Within PBE, ZnCdW2O8 (P2) (+1.6% uniaxial strain along [100], other dimensions held) (remark: doubtful) is found to have an electron effective mass m* of 1.66 mₑ.
Within optB88-vdW, tetragonal Sn$_2$CaSrO$_6$ (I$\bar{4}$2m, tetragonal) is found to have an electron effective mass m* of 0.31 mₑ.
moschelite (HgI) (I4/mmm) (+0.75% uniaxial strain along [100]) was studied in r2SCAN+D3(BJ), where its electron effective mass m* equals 0.21 mₑ.
Within PBEsol+D3, trigonal ZnCdMgS$_3$ (P3m1, trigonal) is found to have an electron effective mass m* of 0.17 mₑ.